First-principles data

## hardystonite (ZnCa2Si2O7), conduction electrons
r2SCAN+SOC results
Seebeck coefficient at 900 K (doping 1e+18 per cm³): -543 μV/K
Seebeck coefficient at 900 K (doping 1e+19 per cm³): -347 μV/K
Seebeck coefficient at 900 K (doping 1e+20 per cm³): -163 μV/K

## KZn2BO3Br2 (R32, #155), p-type carriers
r2SCAN+SOC results
Seebeck coefficient at 900 K (doping 1e+18 per cm³): 777 μV/K
Seebeck coefficient at 900 K (doping 1e+19 per cm³): 578 μV/K
Seebeck coefficient at 900 K (doping 1e+20 per cm³): 380 μV/K
Seebeck coefficient at 900 K (doping 1e+21 per cm³): 183 μV/K

## InBiSe3 (R3m, #160), conduction electrons
r2SCAN+SOC results
remark: The undoped crystal's own electrons and holes change the coefficient by 10 μV/K or more up to 10¹⁸ per cm³ at 600 K and up to 10¹⁹ at 900 K, and the second set's often at heavier doping and lower temperature too. Those values hang on the gap, and on giving electrons and holes the same relaxation time. r2SCAN usually makes a gap too narrow. HSE06 gives these bands a gap of 0.64 eV
Seebeck coefficient at 900 K (doping 1e+18 per cm³): -151 μV/K
Seebeck coefficient at 900 K (doping 1e+19 per cm³): -333 μV/K
Seebeck coefficient at 900 K (doping 1e+20 per cm³): -206 μV/K
Seebeck coefficient at 900 K (doping 1e+21 per cm³): -106 μV/K

## rock-salt lanthanum phosphide (Fm-3m, #225), p-type carriers
r2SCAN+SOC results
remark: The undoped crystal's own electrons and holes change the coefficient by 10 μV/K or more up to 10¹⁹ per cm³ at 300 K, up to 10²⁰ at 600 K and up to 10²⁰ at 900 K, and the second set's often at heavier doping and lower temperature too. Those values, of which some even have their sign reversed, hang on the gap, and on giving electrons and holes the same relaxation time. r2SCAN usually makes a gap too narrow. HSE06 gives these bands a gap of 0.07 eV
Seebeck coefficient at 900 K (doping 1e+18 per cm³): -33 μV/K
Seebeck coefficient at 900 K (doping 1e+19 per cm³): -18 μV/K
Seebeck coefficient at 900 K (doping 1e+20 per cm³): 123 μV/K
Seebeck coefficient at 900 K (doping 1e+21 per cm³): 161 μV/K